According to ωB97M-V/SMD//B3LYP-D4, the third transition state in the aqueous cleavage of the Si-O bond of Si(OH)3-OGa(OH)2(H2O) (a cluster model of a silicate of Ga) by HF with H3O⁺ (3 further explicit waters, etchant at 1 mol/L, its parts already together, associative path; at this point: 2 H transfers) has a Si-O Wiberg bond order (bond to the leaving group) of 0.65, an intrinsic atomic orbital charge on the central Si of 1.93 e and an intrinsic atomic orbital charge on the leaving O of -0.93 e. At the ωB97M-V/SMD//B3LYP-D4 level, the first intermediate in the aqueous cleavage of the Si-O bond of SiF2-O in the ring SiF2O(SiH2O)3 (a cluster model of SiO2) by acid hydrolysis with H3O⁺ (3 further explicit waters, etchant at 1 mol/L, associative path; at this point: adduct) shows a Si-O Wiberg bond order (bond to the leaving group) of 0.67, an intrinsic atomic orbital charge on the central Si of 1.98 e and an intrinsic atomic orbital charge on the leaving O of -1.00 e. According to ωB97M-V/SMD//B3LYP-D4, the first intermediate in the aqueous cleavage of the Si-O bond of Si(CH3)2(OH)-OSi(OH)3 (a cluster model of a low-k organosilicate) by water (3 further explicit waters, in pure water, associative path; at this point: adduct) has a Si-O Wiberg bond order (bond to the leaving group) of 0.47, an intrinsic atomic orbital charge on the central Si of 1.66 e and an intrinsic atomic orbital charge on the leaving O of -1.05 e. According to ωB97M-V/SMD//B3LYP-D4, the intermediate in the aqueous cleavage of the Si-O bond of Si(OSiH3)3-OH (a cluster model of SiO2) by water (helped by H3PO4) (3 further explicit waters, etchant at 1 mol/L, associative path; at this point: adduct) has a Si-O Wiberg bond order (bond to the leaving group) of 0.36, an intrinsic atomic orbital charge on the central Si of 1.87 e and an intrinsic atomic orbital charge on the leaving O of -0.70 e. According to ωB97M-V/SMD//B3LYP-D4, the second transition state in the aqueous cleavage of the Si-O bond of Si(OH)3-OH by HF (3 further explicit waters, etchant at 1 mol/L, associative path; at this point: H transfer) has a Si-O Wiberg bond order (bond to the leaving group) of 0.49, an intrinsic atomic orbital charge on the central Si of 1.92 e and an intrinsic atomic orbital charge on the leaving O of -0.82 e. According to ωB97M-V/SMD//B3LYP-D4, the intermediate in the aqueous cleavage of the Si-O bond of Si(OH)2F-OSi(OH)3 (a cluster model of SiO2) by OH⁻ (no further explicit waters, etchant at 1 mol/L, associative path; at this point: adduct) has a Si-O Wiberg bond order (bond to the leaving group) of 0.53, an intrinsic atomic orbital charge on the central Si of 1.91 e and an intrinsic atomic orbital charge on the leaving O of -1.06 e. At the ωB97M-V/SMD//B3LYP-D4 level, the intermediate in the aqueous cleavage of the Si-O bond of Si(CH3)2(OH)-OSiH3 (a cluster model of a low-k organosilicate) by OH⁻ (3 further explicit waters, etchant at 1 mol/L, associative path; at this point: adduct) shows a Si-O Wiberg bond order (bond to the leaving group) of 0.42, an intrinsic atomic orbital charge on the central Si of 1.65 e and an intrinsic atomic orbital charge on the leaving O of -1.03 e. At the ωB97M-V/SMD//B3LYP-D4 level, the second transition state in the aqueous cleavage of the Si-O bond of Si(CH3)2(OH)-OSiH3 (a cluster model of a low-k organosilicate) by water (3 further explicit waters, in pure water, associative path; at this point: Si-O breaks and 2 H transfers) shows a Si-O Wiberg bond order (bond to the leaving group) of 0.37, an intrinsic atomic orbital charge on the central Si of 1.65 e and an intrinsic atomic orbital charge on the leaving O of -1.01 e.